DFT results

At the DFT-r2SCAN level, sodium tetrahydroaluminate [I4_1/a] shows a crystallographic density Dx of 1.32 g/cm³, an energy above the convex hull of competing phases of -14 meV atom⁻¹ and an atomization energy per atom of 2.54 eV/atom. When it is measured, the density is 1.28 g/cm³ (tetragonal).
According to DFT-HSE06, TlAuS2 [C2/m] has a calculated smallest valence-to-conduction band separation at the same k-point of 0.64 eV.
According to an optimally tuned hybrid (PBE-based), defect chalcopyrite mercury gallium sulfide has a tuned fraction of short-range exact exchange of 26.1 % and a spread of the Wannier function used for tuning of 2.32 Å².
At the DFT-r2SCAN level, K2NiF4-type K2CoF4 [I4/mmm] shows a crystallographic density Dx of 3.30 g/cm³, an energy above the convex hull of competing phases of -11 meV atom⁻¹ and an atomization energy per atom of 4.14 eV/atom. Experiment gives it a density of 3.22 g/cm³.